Computed values

## Ag2AuHf (space group I4/mmm, tetragonal)
HSE06 results
volume per atom: 18.1 Å³/atom

## SrLiNaBr4 (space group Cm, monoclinic), at a pressure of 4 GPa
PBEsol results
volume per atom: 25.1 Å³/atom

## Al4Cu3Rh (space group P4/mmm, tetragonal)
PBEsol results
volume per atom: 13.0 Å³/atom

## Zn3BeTeS3 (space group Cm, monoclinic)
PBEsol results
volume per atom: 19.7 Å³/atom

## B2NAs (space group Pmn21, orthorhombic)
HSEsol results
volume per atom: 9.3 Å³/atom

## indium monoselenide (InSe) (space group Cm, monoclinic)
r2SCAN+D3(BJ) results
volume per atom: 29.5 Å³/atom

## FeB-type titanium monosilicide (space group Pnma, orthorhombic)
r2SCAN+D3(BJ) results
volume per atom: 14.5 Å³/atom

## PdPt6Ti (space group P4/mmm, tetragonal), +1% isotropic strain within the (001) plane
MACE-MPA-0 (machine-learned potential) results
volume per atom: 15.6 Å³/atom

## CuSrBaLiO4 (space group Pmmm, orthorhombic)
PBEsol+U results
volume per atom: 13.9 Å³/atom

## Cs2AgIrCl6 (space group P-3m1)
PET-OMat-S (machine-learned potential) results
volume per atom: 32.7 Å³/atom

## Cr4MnCaSe8 (space group F-43m, cubic), -0.5% [111] uniaxial strain
HSE06 results
volume per atom: 23.0 Å³/atom

## Sn2CuBeAs4 (space group I-42m, tetragonal)
PBEsol results
volume per atom: 22.7 Å³/atom